crystal  space group  system  functional  workfunction [eV]
Cu₂Sb₂S₅  C2/m  freestanding sheet, 1 layer  rVV10  6.0